With DFT-PBEsol, we obtain for FeLiN (Pmn21, orthorhombic) a ΔEf of -0.48 eV/atom. With DFT-r2SCAN, we obtain for Al2LaO6Y (P4/mmm, tetragonal) (remark: doubtful) a hole eff. mass (directional harmonic avg.) of 0.865 m_e.